| Formula | Symmetry | System | Functional | Result |
|---|---|---|---|---|
| rocksalt HfC | - | - | RPBE | average DOS within approximately ±0.4 eV of the Fermi level 0.137 states/eV per atom |
| TiVO4 | Cmmm | Va_V^0, 24-atom supercell, referenced to the pure elements | DFT (PBEsol) | energy of formation 6.7 eV |
| RuAl | R-3m | Va_Ru^0, biaxial ε∥ = +1% on (111), 32 atoms/cell | DFT (PBEsol) | avg. 1NN radial relaxation around the defect (+ outward, − inward) 0.010 Å; largest displacement of a host atom 0.016 Å |
| HfZrC2 | P4/mmm | (110) surface, film thickness 4.7 Å | DFT (r2SCAN) | vacuum work function 2.9 eV |
| TiRu2Al | P4/mmm | - | DFT (PBEsol) | heat of formation -0.7 eV/atom |
| VSn2SSe5 | Cm | 2D form, 1L | PBE+D3(BJ) | heat of formation -0.3 eV/atom |
| Nb | I4/mmm | Zr_Nb, +1.5% (001) epitaxial strain, dopant fraction 1/32 | DFT (PBEsol) | substitution energy E_sub 0.3 eV |
| TaW | Pm-3m | - | MACE-MPA-0 (machine-learned potential) | heat of formation -0.1 eV/atom |